C30H32N2O2S2Si2 (No. 2) / r²SCAN+rVV10 / band-gap shift per unit pressure: -45.1 meV/GPa / calculated volume deformation potential of the band gap a_V: 0.48 eV / calculated rate of change of the minimum vertical gap with the natural logarithm of volume: 0.40 eV / B: 10.7 GPa
Ba2GdGaS5 (No. 2), 155Gd Mössbauer spectroscopy / r²SCAN+rVV10 / Gd isomer shift relative to the SmPd3 source: 0.49 mm/s / electric quadrupole interaction parameter eQV_zz for gadolinium: 2.65 mm/s / electric field gradient V_zz at Gd: 6.02 ×10²¹ V/m² / asymmetry parameter η of the Gd EFG tensor: 0.40
RaSrS2 (R-3m) / r²SCAN+rVV10 / E(VB) − E(VB−1): 0.00 eV
Mg5VRh6 (Cmmm) / DFT-r2SCAN / average Bader volume of Mg: 5.1 Å3 / average Bader volume of V: 9.7 Å3 / average Bader volume of Rh: 23.1 Å3
Sc2AgAl (No. 123) / DFT-r2SCAN / electronic density of states at the Fermi level N(E_F): 0.57 per eV per atom
Ba4TiRu3O12 (No. 166) / DFT-r2SCAN / electric field gradient V_zz at Ti: 0.96 ×10²¹ V/m² / asymmetry parameter η of the Ti EFG tensor: 0.00 / Ti quadrupolar coupling magnitude: 5.71 MHz / highest pure quadrupole resonance frequency of titanium: 1.22 MHz
C28H30MnN6O8S2 (P-1) / r²SCAN+rVV10 / 2p-projected electron count per C site in the occupied bands: 2.5 / VBM-referenced center of mass of the occupied C 2p partial DOS: -6.40 eV / 2p-projected electron count per O site in the occupied bands: 4.5 / VBM-referenced center of mass of the occupied O 2p partial DOS: -5.32 eV / 3p-projected electron count per S site in the occupied bands: 4.4 / VBM-referenced center of mass of the occupied S 3p partial DOS: -2.95 eV
SrCr2(SeO3)4 (No. 10) / r²SCAN+U / average QTAIM charge of Sr: 1.72 e / average QTAIM charge of Cr: 1.93 e / average QTAIM charge of Se: 2.09 e / average QTAIM charge of O: -1.16 e
C10H18OS4 (No. 4) / r²SCAN+rVV10 shifted to the HSE06 gap / long-wavelength index of refraction: 1.73 / electronic dielectric constant: 3.01 / n(589 nm): 1.76 / optical birefringence (λ → ∞): 0.085 / birefringence value (Δn) at λ = 589 nm: 0.090 / constringence: 42
SrRh (No. 62) / DFT-r2SCAN / average Bader volume of Sr: 21.7 Å3 / average Bader volume of Rh: 33.1 Å3
Cs2CoPdO4 (No. 12) / r²SCAN+U+rVV10 / energy separation to the next valence band of the same spin: 0.00 eV
MnTeS4 (P2/m) / r²SCAN+rVV10 / 3d-projected electron count per Mn site in the occupied bands: 5.3 / Mn 3d-band center vs. E_F (occupied states): -3.94 eV / 5s-projected electron count per Te site in the occupied bands: 1.9 / Te 5s-band center vs. E_F (occupied states): -11.98 eV / 5p-projected electron count per Te site in the occupied bands: 3.0 / 3p-projected electron count per S site in the occupied bands: 4.5
V6CrRh (No. 65) / DFT-r2SCAN / resistivity–mean free path product along the worst axis: 12.2 ×10⁻¹⁶ Ω m²
Ag9Zn2In (P4/mmm) / DFT-r2SCAN / first-neighbor distance r(Ag–Ag): 2.84 Å / shortest Ag–Zn bond length: 2.84 Å / shortest Ag–In bond length: 2.90 Å
MgIrSn (No. 129) / DFT-r2SCAN / ε_2 at 3 eV excluding the intraband (Drude) term: 8.5 / ε_2 at 5 eV excluding the intraband (Drude) term: 11
Rb3La3HfTe8 (No. 166) / r²SCAN+rVV10 / 4p-projected electron count per Rb site in the occupied bands: 6.0 / VBM-referenced center of mass of the occupied Rb 4p partial DOS: -10.96 eV / 5d-projected electron count per La site in the occupied bands: 1.8 / 4f-projected electron count per La site in the occupied bands: 0.2 / VBM-referenced center of mass of the occupied La 4f partial DOS: -0.83 eV / 5d-projected electron count per Hf site in the occupied bands: 2.6